Simulation summary

| compound | symmetry | theory | remark | average electron effective mass [m0] |
|---|---|---|---|---|
| monoclinic Cu2SbAsS8 | No. 5 | HSE06+D3(BJ) | - | 0.68 |
| MgLa2SiO6 | R-3 | HSE06 | - | 0.65 |
| monoclinic KSeO2H | No. 11 | HSE06 | doubtful | 0.76 |
| orthorhombic MgCd2HgSe4 | No. 38 | LDA | doubtful: the gap is so narrow that the bands may be inverted | 0.03 |
| trigonal TiSi4C5 | No. 156 | HSE06 | - | 1.05 |
| monoclinic Rb2SrCd2O4 | No. 12 | PBEsol | - | 0.39 |
| monoclinic Na2LaScTe4 | No. 10 | r2SCAN+rVV10 | doubtful | 0.60 |
| monoclinic Al2IBr | No. 12 | r2SCAN+D3(BJ) | - | 0.56 |
| orthorhombic Zn3TeO2 | No. 36 | PBEsol | - | 0.11 |
| monoclinic Tl2HfZrS4Cl2 | No. 6 | r2SCAN | doubtful | 0.94 |
| monoclinic BaSr3Sn2S8 | No. 5 | HISS | - | 0.41 |
| K2H2Se | C2/c | PBEsol+SOC | doubtful | 0.59 |
| monoclinic At2Cl | No. 5 | LDA | - | 0.56 |
| cubic SrCaAuAs | No. 216 | PBEsol | - | 0.12 |
| monoclinic Ga2TeS4 | No. 12 | rVV10 | - | 0.42 |
| monoclinic ScBrI2 | No. 11 | r2SCAN | doubtful | 1.12 |
| orthorhombic Ba2SrCaO8 | No. 71 | r2SCAN | - | 0.66 |
| orthorhombic Hg2Mg2S3Se | No. 25 | AM05 | - | 0.13 |
| tetragonal CdMgSSe | No. 115 | r2SCAN | - | 0.20 |
| tetragonal Cu2ZnHfS4 | No. 121 | PBEsol | doubtful | 0.65 |
| orthorhombic ScAl2B2N5 | No. 44 | r2SCAN | - | 0.46 |
| orthorhombic CsMgAgTe2 | No. 67 | PBEsol | - | 0.33 |
| trigonal BaBi2S6 | No. 162 | r2SCAN+D3(BJ) | - | 0.68 |
| rhombohedral CaHg2Zn2S5 | No. 160 | AM05 | - | 0.13 |